First-principles data

Formula, Space group, Functional, Remark, Average electron effective mass [mₑ]
Sn2LiI5, #5, HSE06, -, 0.23
Pb4SrSe5, #71, PBEsol, doubtful, 0.29
Zn3MgS2SeTe, #6, vdW-DF3-opt1, -, 0.13
CdCaBaP2, #36, PBEsol, -, 0.35
In7As2P5, R3m, N12, doubtful: the gap is so narrow that the bands may be inverted, 0.03
Cd2Mg2SeTe3, #42, optPBE-vdW, -, 0.12
BeO2, #205, TPSS, -, 1.64
Zn2Cd3Te5, #119, r²SCAN+rVV10, -, 0.10
HfSn2GeO8, Cmmm, r2SCAN, -, 0.29
SnSrBr6, #225, r2SCAN, -, 0.36
GaHg2CuSe4, #82, HISS+SOC, -, 0.08
CaBa3S4, #65, r2SCAN, doubtful, 0.45